{"formula": "Y at the Σ5 (210)/[001] symmetric tilt GB in body-centred cubic Mo", "case": "one impurity atom per 0.89 nm²", "xc": "r²SCAN", "remark": "not checked against measurements", "E_seg^FS (substitutional site in bulk Mo → most stable site on either fracture surface, negative = bound) [eV]": -3.61}
{"formula": "Mg at the Mo/TaN coincidence phase boundary, (110) plane of Mo against the N-terminated (0001) plane of WC-type TaN", "case": "area per solute 1.05 nm², supercell with 15:14 surface cells, rotation angle 0.4°, in-plane strains in TaN of 1.4% and -0.7%", "xc": "r²SCAN", "remark": "not checked against measurements; an idealized interface, with no sites tried inside the TaN; the fracture surfaces are metastable", "fracture-surface segregation energy of a solute in Mo, from a bulk substitutional site to the Mo fracture surface, negative if bound [eV]": -1.81}